Q: What does r2SCAN on r2SCAN+rVV10 geometries give for a surface Si atom (bonded to 3 O, and to N of the adsorbate; 1.4 Å below the adsorbate-free surface's top heavy atom) beside the adsorbed product of the step OH* + aniline → NHPh* + H2O on OH-terminated α-cristobalite SiO2(101) bearing 4.9 single Si–OH groups per square nanometer (adsorbate coverage of 0.61 per nm²) (remark: the product may have lower forms)?
A: The Bader charge of Si (ground state) is 3.20 e and the Bader charge of Si (with the core hole, counting its charge) is 3.41 e.

Q: What does r2SCAN give for a substitutional C impurity at the N site in β-Si3N4 (q = -1, 3-fold coordinated N site, host N–Si bond lengths 1.73–1.74 Å)?
A: The Bader charge of Si (mean over 3 atoms 1.7 Å from the defect's centre) is 3.02 e, the Bader charge of N (one atom 2.8 Å from the defect's centre) is -2.32 e, the Bader charge of N (mean over 8 atoms 2.9 Å from the defect's centre) is -2.32 e, the Bader charge of Si (one atom 3.0 Å from the defect's centre) is 3.08 e and the Bader charge of N (mean over 2 atoms 3.2 Å from the defect's centre) is -2.32 e.

Task: estimate the r2SCAN on r2SCAN+rVV10 geometries result for a Si atom (bonded to N and 3 C; one of 2 alike) of intact adsorbed SiMe3(NHSiMe3) on clean Si(100)-p(2×2) with buckled dimers (adsorbate coverage of 0.85 per nm²) (remark: at best metastable, as a reacted form is lower).
Answer: Bader charge of Si (ground state) 2.83 e, Bader charge of Si (with the core hole, counting its charge) 1.99 e and adsorbate's gain of Bader electrons with the core hole (which overstates the charge transfer) 0.18

Task: estimate the r2SCAN on r2SCAN+rVV10 geometries result for a surface Si atom (bonded to 4 Ni and Si, and to N of the adsorbate; level with the adsorbate-free surface's top heavy atom) beside intact adsorbed HNEtMe on bare NiSi(010), in the setting Pnma, whose b is the shortest axis (coverage 0.89 per nm²) (remark: the thin slab distorts; the surface is metastable, as it has a lower form).
Answer: Bader charge of Si (ground state) 0.74 e and Bader charge of Si (with the core hole, counting its charge) 0.00 e

Task: estimate the r2SCAN result for a substitutional Ga impurity at the Si site in 4H-SiC (4H polytype, charge -1, on the Si site with 4 C at 1.89 to 1.90 Å, atom: Si with 4 C at 1.84 to 1.90 Å, 3.1 Å from the defect).
Answer: Bader charge of Si (ground state) 2.77 e and change in the Bader charge of Si (from the perfect crystal) 0.01 e

Task: estimate the r2SCAN on r2SCAN+rVV10 geometries result for a surface Si atom (bonded to 4 Co and 2 Si, and to N of the adsorbate; 1.3 Å below the adsorbate-free surface's top heavy atom) beside reacted NF3 (split into N (on Co and Si) and 3 × F (on Si)) on pristine CoSi2(111) terminated by a complete Si–Co–Si triple layer (adsorbate coverage of 0.91 per nm²) (remark: other products may be lower).
Answer: Bader charge of Si (ground state) 1.23 e and Bader charge of Si (with the core hole, counting its charge) 0.24 e